Calculated properties

When a shorted capacitor of tetragonal (P4mm) PbTiO3 (001) between VN(001) electrodes (16 cation planes thick, ending in TiO2 below and PbO above, rock-salt VN strained to fit the film, abrupt single-domain model, polarized toward the top interface, at the interface that the polarization points away from) is calculated with r²SCAN+rVV10 (remark: not checked against measurements; the electrode is strained by up to 5.3%), the density of atomic contacts across the interface between film-side Ti and electrode-side V is 26.6 per nm², the minimum distance between Ti in the film and V in the electrode is 3.02 Å and the average Ti(film)–V(electrode) contact distance is 3.02 Å.